{"compound": "ilmenite-type LiNbO3", "space_group": "R-3", "method": "TPSSh", "remark": "doubtful: it includes the strain energy of another functional's geometry", "total energy with respect to the P4mm structure [meV per atom]": -42.55}